Simulation summary

Compound	Symmetry	System	Functional	Computed energy gap [eV]
MgZn2SeTeS	Cm	-	HSE06	2.08
Mg2Hg3Zn3Se8	P3m1	on the lattice of Mg2Hg3Zn3S8	B1WC	1.04
Y₂Ag₂Ga	Cmmm, #65	-	HSE06	0.00
HfRhCuZn	I-4m2	-	PBEsol	0.00